Simulation summary

With ωB97M-V/C-PCM//B3LYP-D4, we obtain for Si–C bond cleavage in the SiC or SiCO cluster model Si(OH)2F-CH2SiH3 by HF in aqueous solution (3 extra explicit H2O, [etchant] = 1 M, direct route, no adduct) (remark: this method missed its lab check) a Gibbs free energy of activation ΔG‡ at 25 °C for the greatest climb from the reactants or any previously reached minimum of 162.7 kJ/mol and a base-10 logarithm of the per-bond Eyring rate in s⁻¹ at 25 °C and an etchant concentration of 1 mol L⁻¹ of -15.7.
Calculations on an O atom (bonded to 4 Ga; 3.06 Å from the defect) at an O vacancy (charge 0; the missing O was bonded to 3 Ga; nearest metals Ga at 1.3 Å, Ga at 1.8 Å, Ga at 1.9 Å, Ga at 3.2 Å and Ga at 3.4 Å) in Ga2O3 (amorphous) with LAK on r2SCAN geometries (remark: such values missed their lab check; a learned potential made the glass; includes a lasting rearrangement of the glass) yield a nuclear quadrupole coupling constant C_Q of ¹⁷O of 2.94 MHz.
Calculations on Rh(Me-amd)(CO) adsorbed on Si-terminated MnP-type RhSi(011) (axes b < a < c) (Me-amd: N,N'-dimethylacetamidinate) with rev-vdW-DF2 yield a C–C bond distance in the adsorbate of 1.50 Å, an intra-adsorbate Rh–C bond length of 1.85 Å and an intra-adsorbate C–O bond length of 1.16 Å.
With rev-vdW-DF2//r2SCAN+rVV10, we obtain for the removal of one surface atom as Ti(g) on rearranged form of bare C54-TiSi2(001), after adsorbing 11.5 H per nm² (1.57 nm² cell) (remark: not checked against measurements; a rebuilt layer, which a real surface needn't reach; an upper bound) a ΔE_removal at the most favorable site found, with any ligands drawn from the surface of 7.14 eV.
Calculations on Au on Mg's site in MgO (Fm-3m) (charge +1, 2 unpaired electrons, no free-carrier scattering, 1e20 defects/cm³) with r2SCAN + T-matrix and Boltzmann transport (remark: this method missed its lab check on dopants that give free carriers; leaves out scattering by the defect's spin or reorientation) yield a lattice thermal conductivity at 300 K with defect scattering from the mass difference only of 41.5 W m⁻¹ K⁻¹.
Calculations on the gas-phase ion-pair formation e⁻ + SiCl2(OEt) → SiCl(OEt)⁺ + Cl⁻ + e⁻ with r2SCAN-D4//ωB97X-D3(BJ) (remark: not checked against measurements) yield a 0 K thermochemical limit for the reaction of 8.12 eV.
With HSE06, we obtain for interstitial H near the interface of amorphous Al2O3 on amorphous SiO2 (0.3 Å into the amorphous SiO2 from interface 2, bonded to 1 O at charge +1, bonded to 1 Al at charge -1) (remark: one site in one model; a metastable level; a lower state of another sort isn't counted; the H stays a proton, with its electrons on the stack's own atoms; its depth differs with its charge; this method missed its lab check) an E_t − E_v (+1/0), a-Al2O3 of 5.22 eV, a trap level (+1/0) below E_C of a-Al2O3 of 0.22 eV, an E_t − E_v (+1/0), a-SiO2 of 5.70 eV, a trap level (+1/0) below E_C of a-SiO2 of 1.77 eV, an E_t − E_v (0/-1), a-Al2O3 of 2.49 eV and a trap level (0/-1) below E_C of a-Al2O3 of 2.95 eV.
Calculations on gaseous SiMe(OH)3⁺ (doublet, cation of: trihydroxy(methyl)silane) with ωB97X-D3(BJ) yield a zero-point energy of 2.111 eV.
Calculations on Lu-doped wurtzite Al0.75Sc0.25N with Lu on 8.33% of cation sites (zero pressure, one Al32Sc12Lu4N48 SQS, single-domain state) with r2SCAN (remark: not checked against measurements) yield an elastic tensor component C11 of 302 GPa, an elastic tensor component C12 of 146 GPa, an elastic tensor component C13 of 128 GPa, an elastic tensor component C33 of 224 GPa and an elastic tensor component C44 of 100 GPa.
With HSE06-D3(BJ)//r2SCAN+rVV10, we obtain for the reaction MoOF4 → MoOF3* + F* on a-Si3N4 with 4.3 NH2/nm² and 4.3 NH/nm² (cell footprint 1.16 nm²) (remark: r2SCAN+rVV10 missed its lab check on barriers; its edge-sharing tetrahedra may be unusually reactive; one patch of a glass that a learned potential made; the slab has a lower form) an E_TS − E(separated reactants) of -0.41 eV.
With DD-PBE0 on HSE06 geometries, we obtain for V_Ga–O_As in ZB AsGa (charge 0, spin 1, about Cs symmetry, nucleus: As with 4 Ga at 2.45 to 2.48 Å, 4.13 Å from the atom with the most spin, mean of 2 alike) a ⁷⁵As NQCC of 14.2 MHz and a net unpaired spin inside the atomic Voronoi polyhedron of 0.039 electrons.
With PBE0-D3(BJ)/SMD//B3LYP-D4 with 12 explicit outer waters, we obtain for the aqueous-phase ligand substitution step [Ge(HO2)(OH)5]²⁻ + H2O2 ⇄ [Ge(HO2)2(OH)4]²⁻ + H2O (ligand, in any protonation state: peroxide) (remark: not checked against measurements, and ωB97M-V/SMD's mean absolute error on binding constants is 1.8 log units) a logarithmic equilibrium constant log K at 25 °C of 2.6.
Calculations on the reaction HI(g) → I(surface) + 1/2 H2(g) on initially bare Cu(110), after adsorbing 8.4 I per nm² (0.72 nm² cell) with RPBE//r2SCAN+rVV10 (remark: r2SCAN+rVV10 missed its lab check; a rebuilt layer, which a real surface needn't reach) yield an average ΔE of reaction over the coverage range from zero to the present coverage of -0.80 eV.
With r2SCAN+rVV10, we obtain for Y- and Mo-codoped o-ZrO2 (Pca2₁), Y at 12.5% and Mo at 6.25% of the cation sublattice (fully relaxed, single Zr26Y4Mo2O64 SQS) (remark: not checked against measurements) an average high-frequency dielectric constant ε_∞ of 5.10.
With r2SCAN, we obtain for antimony at the coincidence-lattice interface of copper (111) with the (0001) face of β-phase Si3N4 (substitution at the most open Cu site, coverage one solute per 0.50 nm², 9 and 1 surface cells matched, relative rotation 0°, Si3N4 strained -0.3% and -0.3%) (remark: not checked against measurements; an idealized interface, with no sites tried inside the Si3N4) an impurity segregation energy with respect to the substitutional position in bulk Cu (negative = attractive) of -0.62 eV.
Calculations on V_O in hexagonal La2O3 (No. 164) (charge -1, spin 1/2, on the O site with 6 La at a mean 2.73 Å, about C3v symmetry, nucleus: O with 4 La at 2.31 to 2.40 Å, 2.37 Å from the atom with the most spin, mean of 3 alike) with HSE06 (remark: this charge is never the stable one; the defect's images may have set the spin's place) yield a ¹⁷O A-tensor eigenvalue of smallest magnitude of 1.92 MHz, an intermediate-magnitude principal value of the ¹⁷O hyperfine tensor of 1.99 MHz, a principal component of A(¹⁷O) with the largest absolute value of -7.40 MHz and a core-polarization contribution to the ¹⁷O isotropic hyperfine coupling constant of 2.01 MHz.